Calculations on Cu3Ti2Nb2O12 (C2/m) with r2SCAN yield a valence-band hole effective mass at an angle of 2° to c of 1.5 m_e, a hole effective mass at 2° from the normal to the bc plane of 3.2 m_e and a hole effective mass along the b axis of 8.0 m_e.
Calculations on alpha-Dy2Si2O7 with r2SCAN yield a C44 of 30.1 GPa, a C55 of 59.8 GPa, a C66 of 58.3 GPa, a C14 of -0.1 GPa, a C15 of -21.1 GPa and a C16 of -8.0 GPa.
With r2SCAN, we obtain for L21 AgAuZn2 a C_abs/V of a small sphere in water (400–700 nm) of 23 μm²/μm³ and a C_abs/V of a small sphere in water (700–1350 nm) of 0.58 μm²/μm³.
Calculations on Y2Te4O11 (C2/c) with r2SCAN yield an effective electron mass at 10° to the c direction of 1.5 m_e, a me*[010] of 2.5 m_e and an effective electron mass at 10° to the a* axis of 4.0 m_e.
With HSE06, we obtain for CoCr2Se4 (Fd-3m) a calculated bandgap of 1.08 eV.
With r2SCAN+U, we obtain for Cu3Co(OH)6Cl2 (C2/m) a magnitude of e²qQ/h at the Cl site of 5.25 MHz and a frequency of the uppermost Cl NQR line of 2.63 MHz.
Calculations on RbTlBeF4 (P21/m) with r2SCAN yield an occupation n_4p per Rb atom of 5.9, an occupied Rb 4p band center relative to the valence band maximum of -7.90 eV, an occupation n_6s per Tl atom of 1.8, an occupied Tl 6s band center relative to the valence band maximum of -1.58 eV, an occupation n_6p per Tl atom of 0.4 and an occupied Tl 6p band center relative to the valence band maximum of -2.48 eV.
With r2SCAN+rVV10, we obtain for Li3TaSeS3 (R3m) a me* in the ab plane of 1.9 m_e and an electron effective mass me* along the c direction of 1.8 m_e.
Calculations on Ti6AuAs2 (P-62m) with r2SCAN yield a width of the hyperbolic frequency range of 0.00 eV and an avg. Im ε_inter for λ from 800 to 2500 nm of 39.
Calculations on Ba3As2O (Pbam) with r2SCAN+rVV10 yield a ΔEf of -1.85 eV/atom.
Calculations on BaCe2ZnS5 (I4/mcm) with r2SCAN shifted to the HSE06 gap yield a RI at 589 nm (polarization ⊥ c) of 2.57 and a real part of the refractive index for E ∥ c at 589 nm of 2.43.
Calculations on Er5Si4 (P21/c) with r2SCAN yield a ΔEf of -0.84 eV/atom.
Calculations on Ag7Au3Ga (P3m1) with r2SCAN yield a ΔEf of 0.01 eV/atom.
Calculations on KLiVF6 (C2) with r2SCAN+U yield a calculated bandgap of 1.49 eV.
With r2SCAN+rVV10, we obtain for Ba2MgTe3 (Pnma) an avg. Bader charge (Ba) of 1.42 e, an avg. Bader charge (Mg) of 1.60 e and an avg. Bader charge (Te) of -1.48 e.
Calculations on Rb4RhAsCl12 (P4/mmm) with r2SCAN+rVV10 yield a Vzz at the As nucleus of -0.10 ×10²¹ V/m², a quadrupole asymmetry parameter for arsenic of 0.00, a magnitude of e²qQ/h at the As site of 0.717 MHz and a frequency of the uppermost As NQR line of 0.359 MHz.